Computed values

When a single Ru adatom at an A step (with a square microfacet) of Hf(0001) is calculated with RPBE (remark: the same calculation in r2SCAN+rVV10 missed its lab check on barriers; the slab's magnetism may be an artefact), the Ea for hopping on the upper terrace is 0.322 eV, the activation energy for adatom hopping along the foot of the step is 0.865 eV, the step-edge exchange barrier for downward transport, referenced to the adatom at the upper edge is 0.636 eV and the saddle-point energy for step descent by exchange relative to the terrace-diffusion saddle point is 0.143 eV.

When Al diffusion along the Σ11 (113)[1-10] symmetric tilt grain boundary in fcc Ir is calculated with GGA-PBEsol (remark: the same calculation in r2SCAN missed its lab check), the activation energy for migration of the Al–vacancy pair on Ir sites along [1-10] is 1.36 eV and the activation energy for migration of the Al–vacancy pair on Ir sites along [33-2] is 2.58 eV.